Calculated properties

amorphous 1:3:2 indium-gallium-zinc oxide, O atom (bonded to 2 Ga and 1 Zn at 1.84 to 1.97 Å), undefected host, quenched structure no. 6; r²SCAN (remark: such values missed their lab check; a learned potential made the glass); oxygen-17 quadrupolar coupling C_Q 4.88 MHz; quadrupolar asymmetry parameter ηQ 0.37
amorphous 2:1:3 indium-gallium-zinc oxide, O atom (bonded to 1 In and 3 Zn; 2.63 Å from the defect) at an O vacancy holding two H (charge 0; as two H on metals; the missing O was bonded to 3 In and 1 Zn; nearest metals In at 2.0 Å, In at 2.1 Å, Zn at 2.5 Å, In at 2.6 Å and Zn at 3.2 Å); r²SCAN (remark: not checked against measurements; a learned potential made the glass; with the core hole its sign may differ); initial-state ΔBE(O 1s) vs. the O mean in the defect-free film 0.45 eV; O 1s binding energy shift in the initial-state approximation, relative to the same atom without the defect -0.03 eV
monoclinic HfO2, (Nb_{Hf} + C_{O}) complex, charge-state-specific ground-state geometry; HSE06 (remark: not checked against measurements); ε(-/2-) − Ev 4.97 eV; pressure coefficient of ε(-1/-2) − EV 24 meV/GPa; pressure coefficient of the (-1/-2) transition level relative to the conduction band, as depth below the CBM -23 meV/GPa
interstitial O near the interface of amorphous ZrO2 on amorphous Al2O3, 2.7 Å into the amorphous Al2O3 from interface 1, bonded to 1 Al + 1 O at charge +2, bonded to 2 Al + 1 Zr at charge -2; HSE06 (remark: one site in one model; this method missed its lab check); thermodynamic transition level ε(+2/0) relative to the valence band maximum of amorphous ZrO2 1.35 eV; (+2/0) charge transition level below the CBM of amorphous ZrO2 3.71 eV; thermodynamic transition level ε(+2/0) relative to the valence band maximum of amorphous Al2O3 1.31 eV; (+2/0) charge transition level below the CBM of amorphous Al2O3 4.13 eV
Al7GaN8 (Cm), K_{Ga}, ordered alloy; r2SCAN with HSE06 band edges (remark: a further charge may be stable); max. stable charge state q 0.00 e; minimum stable charge state -2 e
a free-standing (101) film of 6 cation layers cut from rutile (P42/mnm) GeO2, in-plane lattice relaxed, with areas as cut, bare; r2SCAN+rVV10 (remark: not checked against measurements; the k-mesh can miss a band edge); χ (bulk CBM, two-surface average) 5.52 eV
AlH(CH3)2* → Al(CH3)2* + H* on Cl-precovered, Al-terminated Al3Ti(110) (10.0 Cl/nm²), lateral cell area: 1.4 nm²; harmonic transition-state theory on rev-vdW-DF2 (remark: this method missed its lab check on clean surfaces' barriers; the surface itself rearranges; the layer rearranges into a lower form than its reference; an adsorbed state may be short-lived; the layer has a lower arrangement that the search missed; the barrier may be far too high, as the path may not begin at the reactant's lowest pose; the saddle has no imaginary mode on a rigid slab; may include a further rebuilding of the surface); log10(k_rev/s⁻¹) at 300 °C, per site at unit coverages 3.7
NiSi (Pnma), substrate-free layer, 1.11 nm thick, parallel to the (001) plane, 16-atomic-layer slab, Si-terminated on both sides, unrelaxed spacing of 0.59 Å to the subsurface Ni layer, ordered F adlayer of 5.9 atoms/nm² on the top surface; RPBE on rescaled r2SCAN geometries (remark: this method missed its lab check on elements' work functions); average work function of the top and bottom surfaces 5.01 eV
Ru2Al3 (I4/mmm), C at a vacancy of Al near Al on Ru's site; r2SCAN + defect scattering theory (remark: not checked against measurements); direction-averaged residual resistivity per atomic percent in the dilute limit 47.6 μΩ cm per at.%; a-axis residual resistivity per atomic percent in the dilute limit 32.7 μΩ cm per at.%; specific residual resistivity along the c axis (dilute limit) 77.6 μΩ cm per at.%
P adsorbed on Si-terminated TaSi2(10-12), 1.0 P atoms per nm², energetically preferred site; r2SCAN+rVV10 on rescaled rev-vdW-DF2 geometries (remark: the same calculation in rev-vdW-DF2 missed its lab check on pure metals); binding energy of P to the surface with respect to gaseous PH3 minus 3/2 H2 (negative when exothermic) -1.40 eV
(101) surface of α-cristobalite SiO2 with 4.9 Q³ silanols/nm², band of the Si-O stretch of OH bonded to Ru and Si (mixed with the C-C stretch of CH2 bonded to two C; 2 modes per cell) at the reacting site after the step Ru(chd)(CO)3 → Ru(chd)(CO)2* + CO (chd = 1,3-cyclohexadiene), A_cell = 1.6 nm²; GGA-PBEsol (remark: such values missed their lab check in r2SCAN+rVV10; the product may have lower forms); intensity-weighted band center in the harmonic approximation 868 1/cm
amorphous 1:2:1 indium-gallium-zinc oxide, O atom (bonded to 2 Ga and 2 Zn; 3.25 Å from the defect) at an O vacancy holding one H (charge -1; as H on metal; the missing O was bonded to 1 In, 1 Ga and 1 Zn; nearest metals Ga at 1.6 Å, Zn at 1.7 Å, In at 2.5 Å, Zn at 3.2 Å and Ga at 3.2 Å); LAK on r2SCAN geometries (remark: such values missed their lab check; a learned potential made the glass; metals trap two of the electrons, and in HSE06 such forms are almost never as stable as charge +1); oxygen-17 quadrupolar coupling C_Q -2.10 MHz
rock salt AlN with Li on 12.5% of the cation sites and Hf on 25% of the cation sites, stress-free, one quasi-random Al30Hf12Li6N48 cell; r2SCAN+rVV10 (remark: not checked against measurements); unit-cell edge length a 4.234 angstrom
bare Pt(111), C atom (in CO; bonded to O, and to 3 Pt of the surface) of the adsorbed product of the step W(CO)6 → W(CO)5* + CO*, coverage 0.94 per nm²; PBEsol ΔSCF on r2SCAN+rVV10 geometries (remark: its lab check passed, but had no case like this; the program warned about the relaxation's electronic state; the product may have lower forms); binding energy of the C 1s photoemission line (zero at the Fermi level, calibrated using one measured line) 285.84 eV
α-GaN, (v_{Ga} + S_{N}) complex, charge 0, spin 1, about C1 symmetry, nucleus: Ga with 4 N at 1.92 to 1.95 Å, 1.93 Å from the atom with the most spin; DD-PBE0 on HSE06 geometries (remark: the isotropic part lacks core polarization); ⁶⁹Ga isotropic hyperfine coupling -48.9 MHz; anisotropic part (A∥ − a_iso)/2 of the ⁶⁹Ga hyperfine interaction 0.43 MHz
transition state of the gas-phase addition RuO4 + SiCl(CH3)3 → RuO3(Si(CH3)3(O))Cl, reaction path with 2S+1 = 1; ωB97X-D3(BJ); interatomic distance R(Si-Cl) of the cleaving bond 2.43 angstrom; Si-Cl Mayer bond order (breaking bond) 0.55; bond-forming Ru···Cl distance 2.70 angstrom; MBO(Ru···Cl) for the bond being formed 0.51; bond-forming Si···O distance 1.98 angstrom; MBO(Si···O) for the bond being formed 0.47
diffusion of the pair of substitutional S and a vacancy on Si sites along the coincidence interface of C54 TiSi2(001) with two sheets of graphene, matched at 1:4 surface cells, rotated by 0.1°, graphene strained by -2.8% and -3.4%, with a the shortest axis and c the longest; RPBE+D4 (remark: the same calculation in r2SCAN missed its lab check; an idealized interface; its electronic state is unsure; its dispersion energy is unsure); segregation energy relative to the same defect in bulk TiSi2 (negative = favourable) -2.84 eV
Al3Ni2 (P-3m1), Cu diffusing by the vacancy mechanism, at a Ni lattice site with a paired Ni vacancy, rich limits bounded by the pure elements or by spontaneously forming vacancies, no competing compounds included; optB86b-vdW on r2SCAN geometries (remark: the same calculation in r2SCAN missed its lab check; diffusion in real samples may be far faster); activation energy of diffusion with equilibrium vacancies, Ni-rich 4.57 eV; activation energy of diffusion with equilibrium vacancies, Al-rich 3.02 eV
rock-salt MgO, (N_{O} + Ga_{Mg}) complex, charge +1, spin 1/2, about C2v symmetry, nucleus: Ga with 1 N at 1.99 Å and 5 O at 2.02 to 2.06 Å, part of the defect, 1.99 Å from the atom with the most spin; DD-PBE0 on HSE06 geometries (remark: the isotropic part lacks core polarization); ⁶⁹Ga isotropic hyperfine coupling -110 MHz; anisotropic part (A∥ − a_iso)/2 of the ⁶⁹Ga hyperfine interaction 1.11 MHz
(111) surface of TiN with a full NH overlayer where the next nitrogen layer would lie, N atom (in C6H18N3Ti; bonded to 2 H and Ti) of the adsorbed product of the step N-Ti(NEtMe)3* + NH3 → N-Ti(NH2)(NEtMe)2* + HNEtMe (earlier: Ti(NEtMe)4 binds at N-H and loses NEtMe as HNEtMe), surface concentration Γ = 1.08 nm⁻²; r2SCAN ΔSCF on r2SCAN+rVV10 geometries (remark: its lab check passed, but had no case like this; an idealized termination; the product may have lower forms); initial-state contribution to the N 1s core-level shift relative to the substrate peak -1.09 eV
bixbyite In2O3 (Ia-3), (F_{i} + Hf_{In}) complex, charge +1, spin 1/2, on the In site with 6 O at a mean 2.19 Å, about C1 symmetry, nucleus: O with 1 Hf at 2.15 Å and 3 In at 2.19 to 2.22 Å, 2.58 Å from the atom with the most spin; HSE06 (remark: a lower, rearranged state exists); ¹⁷O principal hyperfine coupling constant (smallest in magnitude) 0.45 MHz; ¹⁷O HFC principal value Aii (second largest in magnitude) 0.56 MHz; oxygen-17 hyperfine interaction tensor eigenvalue farthest from zero -21.1 MHz; core-polarisation term of the isotropic ¹⁷O HFCC 5.86 MHz
a rearranged form of bare monoclinic ZrO2(001), after adsorbing 2.8 HBr per nm², 1.07 nm² cell; r2SCAN+rVV10 (remark: a rebuilt layer, which a real surface needn't reach); change in vacuum level on surface modification, aligned to the potential in the slab interior 0.12 eV
SiH2I2* dissociation to SiH2I* + I* on the Ru/Si termination of CsCl-type RuSi(110), Cl-precovered at 7.2 nm⁻², lateral cell area: 0.97 nm²; RPBE//rev-vdW-DF2 (remark: the surface itself rearranges; any barrier to entering the layer is left out; only an estimate, as no saddle converged); apparent activation barrier, referenced to the gas-phase reactant 1.57 eV
amorphous Ga2O3, H on metal at interstitial H (charge -1); r²SCAN (remark: such values missed their lab check, which had only other elements; a learned potential made the glass; some sites aren't minima in HSE06; some sites include a lasting rearrangement of the glass; most sites probably have a lower form); ²H nuclear quadrupole coupling constant C_Q (mean absolute value, 33 sites) 0.076 MHz; magnitude of the ²H NQCC C_Q, lowest of 33 sites 0.042 MHz; ²H quadrupole coupling e²qQ/h (C_Q), largest magnitude among 33 sites 0.105 MHz; spread (1 s.d.) in the absolute value of the nuclear quadrupole coupling constant C_Q of ²H among 33 sites 0.015 MHz; ⟨abs(C_Q)⟩ of ²H over 17 sites bonded to 1 Ga 0.080 MHz; ⟨abs(C_Q)⟩ of ²H over 16 sites bonded to 2 Ga 0.072 MHz